* barium tellurite (R3m): DFT-r2SCAN electron effective mass 0.64 electron masses
* Cr2NiSe2S2 (C2/m), element: Ni: PBEsol+U+V mean U by linear response 7.23 eV, mean V to the ligands by linear response 0.44 eV, d share of the valence-band top by PBEsol+U+V 7 %